DFT results

Cu_W at the (112)[1-10] symmetric tilt grain boundary in C11b WSi2, replacing W at the most open boundary site, coverage of one solute atom per 0.82 nm²
functional: DFT-r2SCAN
remark: not checked against measurements
segregation energy from a substitutional site in bulk WSi2 (negative if bound): -0.38 eV